crystal  space group  system  functional  calculated band gap [eV]
NiCo₂RuSi₈  R3m  pressurized to 2.5 GPa  PBEsol  0.0